Computed values

formula & space group & system & method & remark & E$_{surf}$ [J m⁻²] \\
\hline
YbNi$_{2}$Ge$_{2}$ & #139 & (100) facet, 8.0 Å film & PET-OMat-S (machine-learned potential) & - & 1.35 \\
LaAuS2 & C2/m & (010) surface, 4.6 Å film & r2SCAN & - & 0.46 \\
KBiTe$_{2}$ & #166 & (10$\bar{1}$0) facet, 7.8 Å film & revTPSS & doubtful: it includes the strain energy of another functional's geometry & 0.35 \\
Ba$_{2}$Sr$_{3}$Pd & #71 & (100) facet, 8.8 Å film & r2SCAN+rVV10 & - & 0.53 \\
Co$_{3}$CuAl$_{4}$ & #10 & (110) facet, 9.2 Å film & MACE-MPA-0 (machine-learned potential) & - & 1.79 \\
Hg$_{3}$SeTe$_{2}$ & #119 & (100) facet, 6.8 Å film & PET-OMAD-S (machine-learned potential) & - & 0.18 \\
Al$_{3}$PAsSb & #20 & (110) facet, 11.0 Å film & r2SCAN+D3(BJ) & doubtful: it includes the strain energy of another functional's geometry & 1.47 \\
Ti$_{3}$Cu$_{4}$Al$_{2}$ & #164 & (11$\bar{2}$0) facet, 6.4 Å film & HSE06 & doubtful: it includes the strain energy of another functional's geometry & 1.76 \\
Co$_{8}$Au & #139 & (001) facet, 7.1 Å film & EAM (force field) & - & 1.92 \\
MgIr$_{2}$In & #225 & (110) facet, 4.5 Å film & MACE-MPA-0 (machine-learned potential) & - & 1.46 \\
W$_{2}$Co & #140 & (101) facet, 3.7 Å film & AM05 & doubtful: it includes the strain energy of another functional's geometry & 3.85 \\
Rh5Zn4Si & P4/mmm & (101) surface, 8.7 Å film & r2SCAN & - & 2.19 \\